DFT results

(1 0 0)-oriented TaGeSb surface [P4/nmm], 9.3-Å-thick slab by DFT (LDA) (remark: doubtful: it includes the strain energy of another functional's geometry) → surface energy per unit area 1.78 J/m²
(1 0 0)-oriented AuK5Cl4 surface [C2/m], 12.9-Å-thick slab by DFT-r2SCAN → VBM depth below vacuum 3.81 eV
Yb2CdS4 [I41/amd], Ag substituting for Cd, 1 in 4 by DFT-r2SCAN → lattice constant a 7.852 Å, c 11.08 Å, mean dopant–neighbour distance over the 4 closest atoms 2.530 Å, relative variation of the volume per atom -0.648 %
In3NiMg3Ge2 [P31m], neutral Ge-on-Mg antisite defect, 27-site supercell by r2SCAN+rVV10 → near-Fermi-level density of states (DOS, window half-width ≈ 0.4 eV) 0.259 states/eV per atom
3R-InAgO2, Sb replacing Ag, 1-in-7 replacement by DFT-HSE06 (remark: doubtful: it includes the strain energy of another functional's geometry) → substitution energy E_sub 0.57 eV
Ta4PbCd3O14 [R-3m] by vdW-DF2 (remark: doubtful: it includes the strain energy of another functional's geometry) → mixing energy relative to Pb2Ta2O7 and Cd2Ta2O7 in the Fd-3m structure -19.65 meV per atom
VNbTa2O10 [Amm2], Mo replacing Ta (site 1 of 2), 1-in-4 replacement by DFT-PBEsol (remark: doubtful: the moment doesn't fit the electron count, so bands are partly filled on this k-mesh) → total spin magnetic moment of the cell 0.611 μ_B, highest spin magnetic moment among all atomic sites 0.127 μ_B
AlWMo2Nb2 [Cm] by DFT-HSE06 → near-Fermi-level density of states (DOS, window half-width ≈ 0.4 eV) 0.584 states/eV per atom, mixing energy relative to Mo4WAl and Nb4WAl in the C2/m structure -6.376 meV per atom